Simulation summary

* SiO2(101) (α-cristobalite, single SiOH: 4.9 nm⁻²), surface O atom (bonded to Si, and to Hf of the adsorbate; 0.4 Å below the adsorbate-free surface's top heavy atom) beside the adsorbed product of the step O-Hf(C5H5)(NMe2)2* + H2 → O-HfH(C5H5)(NMe2)* + HNMe2 (earlier: HfCp(NMe2)3 binds at O-H and loses NMe2 as HNMe2), at a coverage of 0.61/nm²: r²SCAN on r²SCAN+rVV10 geometries (remark: the product may have lower forms) Bader charge of O (ground state) -1.46 e, Bader charge of O (with the core hole, counting its charge) -0.83 e